{"formula": "Hg6S3Te2Se", "sg": "#157", "xc": "DFT-PBE", "remark": "doubtful", "average nearest-neighbour interatomic distance [Å]": 2.654}
{"formula": "SrTaP2Cl", "sg": "Ima2", "case": "+3.6% biaxial strain in the (001) plane, other dimensions held", "xc": "DFT-PBEsol", "average nearest-neighbour interatomic distance [Å]": 2.549, "minimum first-shell distance around Sr [Å]": 3.001, "d_max from Sr to its first coordination shell [Å]": 3.702}
{"formula": "NiPtMo", "sg": "#44", "case": "under uniaxial strain of +2% in the [001] direction, other dimensions fixed", "xc": "DFT-PBEsol", "average nearest-neighbour interatomic distance [Å]": 2.642, "minimum first-shell distance around Pt [Å]": 2.651, "d_max from Pt to its first coordination shell [Å]": 2.713}
{"formula": "zinc-blende CdTe", "case": "under uniaxial strain of +2.4% in the [111] direction, other dimensions fixed", "xc": "DFT-r2SCAN", "average nearest-neighbour interatomic distance [Å]": 2.859, "minimum first-shell distance around Te [Å]": 2.859, "d_max from Te to its first coordination shell [Å]": 2.875}
{"formula": "WGe2SiO8", "sg": "#71", "case": "under biaxial strain of +2.4% in the (001) plane, other dimensions fixed", "xc": "DFT-PBE", "average nearest-neighbour interatomic distance [Å]": 1.899, "minimum first-shell distance around O [Å]": 1.844, "d_max from O to its first coordination shell [Å]": 2.043}
{"formula": "stage-1 RbC8", "case": "under uniaxial strain of -2.25% in the [010] direction, other dimensions fixed", "xc": "DFT-r2SCAN", "average nearest-neighbour interatomic distance [Å]": 1.597, "minimum first-shell distance around Rb [Å]": 3.148, "d_max from Rb to its first coordination shell [Å]": 3.186}
{"formula": "Sn2RbAsBr2", "sg": "#187", "case": "shear strain of +2.25% between the [1-100] and [11-20] directions", "xc": "DFT-PBEsol", "average nearest-neighbour interatomic distance [Å]": 3.100, "minimum first-shell distance around As [Å]": 2.932, "d_max from As to its first coordination shell [Å]": 2.957}
{"formula": "TaN", "sg": "P-62m", "case": "+1.6% uniaxial strain along [0001], other dimensions held", "xc": "DFT-PBEsol", "average nearest-neighbour interatomic distance [Å]": 2.084, "minimum first-shell distance around Ta [Å]": 2.040, "d_max from Ta to its first coordination shell [Å]": 2.170}
{"formula": "WZrRb2Cl6", "sg": "#164", "case": "constrained to the Cs2ZrWCl6 lattice", "xc": "DFT-PBE", "average nearest-neighbour interatomic distance [Å]": 2.764, "Rb-site bond length averaged over the 12 nearest neighbours [Å]": 3.772}
{"formula": "Ba3Zr2S7", "sg": "I4/mmm", "case": "-2.4% biaxial strain in the (001) plane, other dimensions held", "xc": "DFT-PBE", "average nearest-neighbour interatomic distance [Å]": 2.664, "minimum first-shell distance around Zr [Å]": 2.455, "d_max from Zr to its first coordination shell [Å]": 2.589}
{"formula": "ZnPbTe2", "sg": "#166", "case": "constrained to the PbCdTe2 lattice", "xc": "DFT-PBE", "average nearest-neighbour interatomic distance [Å]": 3.096, "Zn-site bond length averaged over the 6 nearest neighbours [Å]": 3.020}
{"formula": "SnSi4C5", "sg": "P3m1", "case": "+1.6% biaxial strain in the (0001) plane, other dimensions held", "xc": "DFT-PBEsol", "average nearest-neighbour interatomic distance [Å]": 1.910, "minimum first-shell distance around Sn [Å]": 2.069, "d_max from Sn to its first coordination shell [Å]": 2.202}
{"formula": "MoNbSe3Te", "sg": "#156", "case": "under biaxial strain of +1.6% in the (0001) plane, other dimensions fixed", "xc": "PBE+D3(BJ)", "average nearest-neighbour interatomic distance [Å]": 2.607, "minimum first-shell distance around Te [Å]": 2.786, "d_max from Te to its first coordination shell [Å]": 2.786}
{"formula": "AlPt2", "sg": "#164", "case": "constrained to the Ni2Al lattice", "xc": "DFT-r2SCAN", "average nearest-neighbour interatomic distance [Å]": 2.350, "Pt-site bond length averaged over the 14 nearest neighbours [Å]": 2.631}
{"formula": "Ga2ZnS4", "sg": "#40", "xc": "DFT-PBEsol", "remark": "doubtful", "average nearest-neighbour interatomic distance [Å]": 2.286}
{"formula": "ordered Hf0.25Zr0.75N", "sg": "#65", "case": "under biaxial strain of +1.6% in the (010) plane, other dimensions fixed", "xc": "DFT-PBE", "average nearest-neighbour interatomic distance [Å]": 2.281, "minimum first-shell distance around Zr [Å]": 2.292, "d_max from Zr to its first coordination shell [Å]": 2.367}
{"formula": "ReSTe", "case": "ultrathin sheet", "xc": "DFT-PBE", "average nearest-neighbour interatomic distance [Å]": 2.516, "thickness d from the bottommost to the topmost atom [Å]": 3.526, "lattice parameter a [Å]": 3.261, "Re-site bond length averaged over the 6 nearest neighbours [Å]": 2.590}
{"formula": "HfTe2I2", "case": "ultrathin sheet", "xc": "DFT-r2SCAN", "average nearest-neighbour interatomic distance [Å]": 2.843, "thickness d from the bottommost to the topmost atom [Å]": 4.738, "lattice parameter a [Å]": 7.442, "unit-cell parameter b [Å]": 13.41, "Hf-site bond length averaged over the 8 nearest neighbours [Å]": 2.999}
{"formula": "Hf2Se3Te", "case": "sheet, +0.8% biaxial strain in its plane", "xc": "DFT-PBEsol", "average nearest-neighbour interatomic distance [Å]": 2.687, "thickness d from the bottommost to the topmost atom [Å]": 3.383, "minimum first-shell distance around Se [Å]": 2.640, "d_max from Se to its first coordination shell [Å]": 2.668}
{"formula": "Pb6ZrBa", "sg": "#123", "case": "constrained to the BaZrIn6 lattice", "xc": "DFT-PBEsol", "average nearest-neighbour interatomic distance [Å]": 3.219, "Pb-site bond length averaged over the 12 nearest neighbours [Å]": 3.296}
{"formula": "ZnMn2CdTe4", "sg": "#8", "case": "under biaxial strain of +2% in the (001) plane, other dimensions fixed", "xc": "DFT-PBEsol", "average nearest-neighbour interatomic distance [Å]": 2.716, "minimum first-shell distance around Cd [Å]": 2.838, "d_max from Cd to its first coordination shell [Å]": 2.848}
{"formula": "NbTaLiAgO6", "sg": "#146", "case": "constrained to the NaLiTaNbO6 lattice", "xc": "DFT (LDA)", "average nearest-neighbour interatomic distance [Å]": 1.964, "Ag-site bond length averaged over the 6 nearest neighbours [Å]": 2.467}
{"formula": "Al3YO6", "sg": "#146", "case": "constrained to the YGa3O6 lattice", "xc": "DFT-PBE", "average nearest-neighbour interatomic distance [Å]": 1.961, "Al-site bond length averaged over the 6 nearest neighbours [Å]": 2.029}
{"formula": "InSc2N3", "sg": "#123", "case": "under uniaxial strain of +4.5% in the [001] direction, other dimensions fixed", "xc": "DFT-PBEsol", "average nearest-neighbour interatomic distance [Å]": 2.259, "minimum first-shell distance around N [Å]": 2.253, "d_max from N to its first coordination shell [Å]": 2.463}